Simulation summary

(1 0 1)-oriented CaMgPb surface in Pnma, No. 62 | r2SCAN+rVV10 | work function 3.15 eV
(0 1 0)-oriented Nd3Ru2Ga3 surface in Cmcm, No. 63 | r²SCAN | work function 2.59 eV
(0 4 1)-oriented V5C2 surface in C2/m, No. 12 | r²SCAN | work function 3.68 eV
(2 1 1)-oriented L12 VPd3 surface | r²SCAN | work function 4.49 eV
(0 0 1)-oriented Ca6Pd5 surface in Immm, No. 71 | r²SCAN | work function 2.66 eV
(1 0 0)-oriented Ru5CuAl6 surface in Immm, No. 71 | RPBE | work function 4.57 eV
(10-12)-oriented titanium(II) sulfide surface in P63/mmc, No. 194 | r²SCAN | work function 3.60 eV
Heusler ScPd2Sn in Fm-3m, (331) surface | r²SCAN | work function 4.32 eV
V6IrAl in Pm-3, (110) surface | r²SCAN | work function 3.91 eV
BiIn3Te2 in I4/mmm, (001) surface | RPBE | work function 4.39 eV
Ta3Pd in Pm-3n, (221) surface | r²SCAN | work function 3.94 eV
Mg5ZrPd6 in Immm, (123) surface | r²SCAN | work function 4.09 eV
(1 0 -1)-oriented Ta2SeS2 surface in P21/m, No. 11 | r²SCAN | work function 4.53 eV
(1 0 5)-oriented Re2Al surface in I4/mmm, No. 139 | r²SCAN | work function 4.57 eV
(1 1 2)-oriented UTi3Tc4 surface in Pmmm, No. 47 | r²SCAN | work function 4.20 eV
(1 1 2)-oriented CuAl2-type Zr2Ni surface, spin-unpolarized | r2SCAN+rVV10 | work function 3.69 eV